According to r²SCAN+rVV10 with PBEsol's Born charges and ε∞, Ca5Ti4O13 (Cmc21) (remark: this method missed its lab check; functionals disagree over twofold along one direction; the cell is polar, so this may be a frozen ferroelectric's response) has a static dielectric constant (at 0 K) of 173.0.